Simulation summary

InGa₄P₃As₂ (space group Cm, monoclinic), (010)-oriented surface, thickness t = 7.9 Å
functional: PET-OMAD-S (machine-learned potential)
surface energy: 0.7 J/m²

AgInSSe (space group R3m), (11-20) surface, 5.8 Å film
functional: DFT (LDA)
remark: doubtful: it includes the strain energy of another functional's geometry
surface energy: 0.8 J/m²

HfTa₂C₃ (space group Cmcm, orthorhombic), (001)-oriented surface, thickness t = 9.0 Å
functional: PET-OMat-S (machine-learned potential)
surface energy: 1.3 J/m²

InLiO (space group P4/mmm, tetragonal), (110)-oriented surface, thickness t = 8.3 Å
functional: MACE-MPA-0 (machine-learned potential)
surface energy: 0.6 J/m²

silver subfluoride (Ag₂F), (112̄0)-oriented surface, thickness t = 4.6 Å
functional: PET-MAD-S 1.6 (machine-learned potential)
surface energy: 0.8 J/m²

TiVCo2Si2 (space group Pmn21), (100) surface, 3.6 Å film
functional: DFT-PBE
surface energy: 2.5 J/m²

NaTlGeF₆ (space group F4̄3m, cubic), (110)-oriented surface, thickness t = 8.8 Å
functional: PET-MAD-S 1.6 (machine-learned potential)
surface energy: 0.3 J/m²

ScVC2 (space group R-3m), (10-10) surface, 3.5 Å film
functional: DFT-PBE
surface energy: 2.2 J/m²

FeCoNi (space group I4mm, tetragonal), (100)-oriented surface, thickness t = 3.7 Å
functional: PET-OMat-S (machine-learned potential)
surface energy: 2.4 J/m²

In₅PAs₄ (space group I4̄m2, tetragonal), (100)-oriented surface, thickness t = 6.4 Å
functional: DFT (LDA)
remark: doubtful: it includes the strain energy of another functional's geometry
surface energy: 0.7 J/m²

B1 lithium chloride, (110)-oriented surface, thickness t = 14.3 Å
functional: DFT-r2SCAN
surface energy: 0.4 J/m²

BaSr₄O₅ (space group Immm, orthorhombic), (010)-oriented surface, thickness t = 10.4 Å
functional: rigid-ion Morse (force field)
surface energy: 0.6 J/m²

TiNbAlC (space group P6̄m2, hexagonal), (112̄0)-oriented surface, thickness t = 7.7 Å
functional: DFT (LDA)
remark: doubtful: it includes the strain energy of another functional's geometry
surface energy: 3.0 J/m²

GaAl₂N₃ (space group P3̄m1, trigonal), (112̄0)-oriented surface, thickness t = 7.3 Å
functional: DFT-r2SCAN
surface energy: 3.0 J/m²

scandium aluminate (space group C2/m, monoclinic), (001)-oriented surface, thickness t = 11.5 Å
functional: rigid-ion Morse (force field)
surface energy: 2.3 J/m²

GaSn (space group P6₃/mmc, hexagonal), (101̄0)-oriented surface, thickness t = 15.3 Å
functional: PET-OMat-S (machine-learned potential)
surface energy: 0.5 J/m²

MgZnO2 (space group Cmmm), (100) surface, 3.9 Å film
functional: DFT-r2SCAN
surface energy: 3.2 J/m²

Cd₅STe₄ (space group R3m, rhombohedral), (112̄0)-oriented surface, thickness t = 4.5 Å
functional: DFT-PBE
remark: doubtful: it includes the strain energy of another functional's geometry
surface energy: 0.1 J/m²

Ru₂GeSi (space group Pmn2₁, orthorhombic), (010)-oriented surface, thickness t = 11.7 Å
functional: DFT-PBEsol
surface energy: 2.2 J/m²

ZnSnAsSb (space group R3m, rhombohedral), (112̄0)-oriented surface, thickness t = 8.5 Å
functional: r²SCAN+SOC
remark: doubtful: it includes the strain energy of another functional's geometry
surface energy: 0.5 J/m²

CuTlSe2 (space group I-42d), (110) surface, 6.2 Å film
functional: CHGNet 0.3.0 (machine-learned potential)
surface energy: 0.1 J/m²

PdAuCuSn₂ (space group P3m1, trigonal), (112̄0)-oriented surface, thickness t = 6.7 Å
functional: PET-OMAD-S (machine-learned potential)
surface energy: 0.8 J/m²

ScTaRu2 (space group Fm-3m), (110) surface, 11.1 Å film
functional: DFT (LDA)
remark: doubtful: it includes the strain energy of another functional's geometry
surface energy: 2.7 J/m²

hexagonal niobium disilicide, (0001)-oriented surface, thickness t = 11.0 Å
functional: RPBE
remark: doubtful: it includes the strain energy of another functional's geometry
surface energy: 2.1 J/m²

rock-salt TaC (space group Fm-3m), (001) surface, 11.2 Å film
functional: DFT-r2SCAN
surface energy: 1.6 J/m²
observed: TaC (phase not stated): mean surface energy = 1.29 J/m² (1373 K)

rock-salt PbSe (space group Fm-3m), (001) surface, 18.5 Å film
functional: revPBE
remark: doubtful: it includes the strain energy of another functional's geometry
surface energy: 0.1 J/m²

anti-CdCl2-type Cs2O (space group R-3m), (11-20) surface, 4.1 Å film
functional: DFT-PBEsol
surface energy: 0.1 J/m²

Zn2Sn2GeO8 (space group C2/m), (100) surface, 15.6 Å film
functional: MACE-MPA-0 (machine-learned potential)
surface energy: 0.3 J/m²

Ni₂GeSi (space group Pmn2₁, orthorhombic), (100)-oriented surface, thickness t = 6.8 Å
functional: DFT-PBE
surface energy: 1.6 J/m²

TiHfCN (space group P4/mmm), (110) surface, 4.5 Å film
functional: DFT-PBEsol
surface energy: 1.7 J/m²

rh-indium oxide, (0001)-oriented surface, thickness t = 4.9 Å
functional: DFT-PBE
surface energy: 1.1 J/m²

Cd₃SSeTe (space group Imm2, orthorhombic), (100)-oriented surface, thickness t = 8.9 Å
functional: PBEsol+D3(BJ)
remark: doubtful: it includes the strain energy of another functional's geometry
surface energy: 0.6 J/m²